Simulation summary

r2SCAN+rVV10 gives the etch step *AuCl + *Cl → AuCl2(g) (the Au is an adatom, and takes Cl from the terrace) on Au(111) with 0.9 Cl per nm² on its terrace (1.16 nm² cell) (remark: not checked against measurements; the open-shell product is less sure) a ΔE_r for forming the separated products of 2.56 eV and a desorption energy of the product molecule of 2.99 eV.
rev-vdW-DF2//r2SCAN+rVV10 gives the etch step (*Si)3Si• + CCl4(g) → (*Si)3SiCl + CCl3(g) (the dangling bond taking Cl from CCl4) on Si(111) terminated with one F per outermost Si atom (surface area of 1.15 nm² per cell) (remark: r2SCAN+rVV10 missed its lab check on barriers; no saddle was found; semilocal DFT tends to lower or remove radicals' barriers; the barrier from the intact adsorbed state is unknown) an overall barrier including desorption (largest rise from any state to a later one) of 0.24 eV.
LDA predicts that Si- and Ti-codoped o-HfO₂ (Pca2₁), Si at 3.12% and Ti at 3.12% of the cation sublattice (fully relaxed Hf₃₀SiTiO₆₄ supercell, one special quasi-random structure) (remark: not checked against measurements) has an a of 5.189 Å, a cell parameter b of 4.954 Å and a lattice constant c of 4.977 Å.
LAK on r2SCAN geometries predicts that B-doped Si₃Ge (P-4m2, 6.25% of Ge sites substituted, 7.5×10²⁰ cm⁻³) (periodically doped ordered alloy, neutral impurities, r2SCAN cell parameters from before doping, excluding SOC) (remark: the same calculation in HSE06 missed its lab check) has a c-axis optical mass m*_opt (undoped host, rigid bands, same hole concentration) of 0.359 mₑ and a m*_opt ⊥ c (rigid-band model of the undoped host at the same hole density) of 0.358 mₑ.
optB88-vdW//rev-vdW-DF2 predicts that atomic O adsorbed on Ru(0001) precovered with 1.3 dmpd per nm² (1.59 nm² cell, dmpd: 2,4-dimethylpentadienyl) (remark: the same calculation in rev-vdW-DF2 missed its lab check on clean surfaces) has a formation energy with H₂O(g) and H₂(g) as reference states of -0.63 eV.
ωB97M-V//ωB97X-D3(BJ) predicts that the gas-phase dissociative ionization e⁻ + MoCl2 → MoCl⁺ + Cl + 2 e⁻ (remark: not checked against measurements) has a thermochemical threshold E_th(0 K) of 11.93 eV.
r2SCAN + Landauer transport predicts that Ta-doped Σ5 (210)[001] symmetric tilt grain boundary in fcc Cu (occupying Cu lattice sites, 1.17 solutes per nm²) (remark: this method missed its lab check on pure metals' clean boundaries; may not be converged) has a RA_doped − RA_clean of 0.257 fΩ m², a Sharvin-corrected specific resistance of 0.398 fΩ m², a mean reflection coefficient for electrons of 31.6 % and a Landauer conductance per unit area of 0.7923 ×10¹⁵ S/m².
r2SCAN+rVV10 predicts that initially bare Al(100), after adsorbing 9.4 Cl per nm² (1.27 nm² cell) (remark: a rebuilt layer, which a real surface needn't reach; from a provisional projection) has a mean Cl-Al ICOHP for added chlorine bonded to 1 Al of -7.27 eV and an average covalent bond order ICOBI between Cl and Al for newly added Cl bonded to 1 Al of 0.93.